Calculated properties

According to LDA, hexagonal Co2B3 in P63/mmc has a theoretical band gap Eg of 0.0 eV.

At the r²SCAN level, rhombohedral ZrMnZn3Hg in R3m (remark: doubtful) shows a mean atomic volume of 17 Å3/atom.

According to r²SCAN, rhombohedral K4NiP2 in R-3m (remark: not the ground state) has a mean atomic volume of 33 Å3/atom.

According to r²SCAN, HfTiSiGe in P21/m has a ΔHf of -0.7 eV atom⁻¹.

At the r²SCAN level, rhombohedral In7P2As2Sb3 in R3m shows a mean atomic volume of 30 Å3/atom.

According to GGA-PBEsol, tetragonal LiSr2AuO4 in P4/mmm has a mean atomic volume of 14 Å3/atom.

At the PET-OMat-S (machine-learned potential) level, tetragonal Pt5Zn in P4/mmm shows a Hill shear modulus of 56.04 GPa, a VRH-averaged elastic modulus E of 154.8 GPa, a stiffness matrix element C11 of 326.4 GPa, a stiffness matrix element C12 of 134.9 GPa, a stiffness matrix element C13 of 195.5 GPa and a stiffness matrix element C33 of 258.7 GPa.

According to PBE+U, hexagonal Ag6NiO4 in P63mc has a lattice parameter a of 8.404 Å and a c-axis lattice parameter of 5.346 Å.

According to r²SCAN+D3(BJ), trigonal TiPt4S3Se7 in P3m1 has a theoretical band gap Eg of 0.0 eV.

At the DSH level, cubic titanium orthosilicate (TiSiO4) in F-43m shows a theoretical smallest valence-to-conduction band gap at the same k-point of 9.452 eV.

According to r²SCAN+D3(BJ), InAlCl6 in C2 (+1% uniaxial strain along [100]) has a lowest photon energy hν with α ≥ 10 μm⁻¹ of 4.748 eV, a reflectance at 589 nm of 9.357 %, a n at 589 nm of 1.881, an optical constant k at λ = 589 nm of 0.000, a n at 193 nm of 2.089 and an optical constant k at λ = 193 nm of 0.274.

At the LDA level, monoclinic AuNbS3 in P21/m shows a density of states within about 0.2 eV of the Fermi energy of 0.079 states/eV per atom.

According to PET-OMat-S (machine-learned potential), monoclinic Hf2PdSi2 in C2/m has a softest optical mode frequency at q = 0 (negative if unstable) of 88.35 cm-1.

At the HSE level, L12 PdCu3 in Pm-3m shows a theoretical band gap Eg of 0.0 eV. Measurements on PdCu3 (Fm-3m) find a band gap of 0 eV (a metal, no gap).

At the HSE level, Co2Al3 in P-3m1 (remark: doubtful: it includes the strain energy of another functional's geometry) shows a ΔHf of -0.2 eV atom⁻¹.

At the SOGGA level, monoclinic LaScH2I4 in C2/m shows a theoretical smallest valence-to-conduction band gap at the same k-point of 2.222 eV.

At the HSE level, trigonal Lu2O in P-3m1 shows a density of states within about 0.2 eV of the Fermi energy of 0.701 states/eV per atom and an average band velocity magnitude at EF of 4.406 10⁵ m/s.

At the HSE level, monoclinic Ga6PAs5 in C2 (+3% axial strain along [100] at fixed cross-section) shows a theoretical smallest valence-to-conduction band gap at the same k-point of 1.163 eV, a harmonic average of the effective mass of holes over crystal directions of 0.136 m_0, an E_strain of 8.330 meV/atom and a tension-positive uniaxial stress of 3.864 GPa.

At the r²SCAN level, Mn3Se4 in Fd-3m shows a lattice parameter a of 10.73 Å, a crystal density of 5.171 g cm⁻³ and an average nearest-neighbor distance of 2.526 Å.

According to r²SCAN, orthorhombic Fe3C2 in Cmcm (remark: doubtful) has a ΔHf of 0.3 eV atom⁻¹.

At the r²SCAN level, orthorhombic TbOF in Cmme (remark: doubtful: the cell isn't fully relaxed) shows a theoretical band gap Eg of 1.1 eV.

According to HSE, cubic Y3SnN in Pm-3m has a theoretical band gap Eg of 0.0 eV.

According to GGA-PBEsol, monoclinic Cd2Bi2O7 in C2/m has a density of states within about 0.4 eV of the Fermi energy of 0.293 states/eV per atom.

According to GGA-PBEsol, tetragonal Al7NSb6 in I-4m2 has a theoretical band gap Eg of 0.2 eV.